First-principles data

formula & space group & system & theory & remark & result \\
\hline
Ca3Ga2O5Cl2 & I4/mmm & - & PBE+D3(BJ) & - & lattice constant a 3.829 Å; c lattice constant 23.14 Å; calculated density 4.018 g/cc; average nearest-neighbor distance ⟨dNN⟩ 2.221 Å; minimum first-shell distance around Ca 2.401 Å; largest Ca–ligand distance in the first coordination shell 2.894 Å \\
YScAlInN4 & Cm & [001] axis strained uniaxially by +1.2% & rSCAN & - & conduction-band effective mass 0.46 m_e \\
PbTiO3 & R3m & on the lattice of BaTiO3 & r²SCAN & - & theoretical band gap 2.7 eV \\
WMo3S5Se3 & Cm & (100) in-plane biaxial strain of -0.75% & PBE+D3(BJ) & - & E_strain 1.692 meV per atom; average in-plane stress (tensile positive) -2.010 GPa \\
Li2MnFeF7 & Imm2 & - & PBE+U & - & magnetization M 0.0 μB per atom \\
TaWSe4 & C2/m & (100)-plane biaxial strain: +3%, cell clamped out of plane & PBE+D3(BJ) & - & average nearest-neighbor distance ⟨dNN⟩ 2.572 Å; minimum first-shell distance around W 2.565 Å; largest W–ligand distance in the first coordination shell 2.572 Å \\
Mo3WSe8 & Imm2 & (010)-plane biaxial strain: +3.6%, cell clamped out of plane & GFN1-xTB (tight binding) & - & harmonic mean of the directional hole effective masses 0.935 m_e; E_strain 24.97 meV per atom; average in-plane stress (tensile positive) 5.300 GPa \\
TiW & P21/m & +1.5% biaxial strain in the (001) plane, other dimensions held & EAM (force field) & - & E_strain 9.940 meV per atom; average in-plane stress (tensile positive) 6.110 GPa \\
InBP2 & P3m1 & +2% uniaxial strain along [0001] & r²SCAN & - & theoretical band gap 0.0 eV \\
Ru4PbSi3 & R3 & - & MACE-MPA-0 (machine-learned potential) & - & ΔHf -0.2 eV per atom \\
ScGa4BN6 & P3m1 & - & PBEsol & - & calculated density 5.290 g/cc; average nearest-neighbor distance ⟨dNN⟩ 1.862 Å; lattice constant a 3.141 Å; c lattice constant 15.38 Å; ⟨dNN⟩ (Sc site, 4-fold coordination) 2.032 Å \\
Cu2Al2Se3Te & C2 & - & PBE & - & lattice constant a 12.71 Å; cell length b 5.762 Å; c lattice constant 5.769 Å; calculated density 4.786 g/cc; average nearest-neighbor distance ⟨dNN⟩ 2.458 Å; cell angle beta (conventional cell) 116.3 ° \\
Sn2Ge2SeTe3 & Cm & [001] axis strained uniaxially by -1% & HSE06@PBE & - & theoretical band gap 0.5 eV \\
stannite-type Cu2CoSiS4 & - & (001)-plane biaxial strain: +1.6%, cell clamped out of plane & optB88-vdW & - & mean density of states in a window of roughly ±0.4 eV centred on EF 0.383 states/eV per atom; maximum atom-resolved spin moment 2.125 Bohr magnetons \\
Ti3C2 & R3m & (0001) in-plane biaxial strain of +3% & GFN1-xTB (tight binding) & - & cell volume per atom 12 A^3/atom \\
CaC2-type calcium peroxide & - & - & MACE-MPA-0 (machine-learned potential) & doubtful: the cell is unstable against strain in DFT & C44 35.18 GPa; Poisson's ratio νH in the Hill approximation 0.255; longitudinal sound velocity vl (polycrystalline) 6.393 km/s; isotropic aggregate VS 3.665 km/s; ΘD (elastic) 517.9 K \\
Ga5AlPAs5 & P3m1 & [1-100] axis strained uniaxially by +0.5% & SevenNet-0 (machine-learned potential) & - & cell volume per atom 23 A^3/atom \\
InNbC2 & P63mc & - & RPBE & - & theoretical smallest direct gap 1.042 eV \\
TaVWN3 & Amm2 & - & r²SCAN & - & theoretical band gap 0.0 eV \\
C11b Cr2Al & - & +2% strain along [110], no Poisson relaxation & PBE & - & mean density of states in a window of roughly ±0.2 eV centred on EF 0.886 states/eV per atom; average vF 2.608 10⁵ m/s; E_strain 5.116 meV per atom; uniaxial stress (+ tensile, − compressive) 6.684 GPa \\
AlBNP & P-6m2 & - & PBE+D3(BJ) & - & ΔHf -0.4 eV per atom \\
In3Ga2P5 & R3m & [11-20] axis strained uniaxially by +0.75% & PBEsol & - & cell volume per atom 23 A^3/atom \\
PbFCl-type zirconium oxysulfide & - & [110] axis strained uniaxially by +1% & PW91 & - & harmonic mean of the directional hole effective masses 0.468 m_e \\
Ba2ScTaO6 & Pmm2 & -2% biaxial strain in the (010) plane & MACE-MPA-0 (machine-learned potential) & - & E_strain 10.77 meV per atom; average in-plane stress (tensile positive) -6.347 GPa \\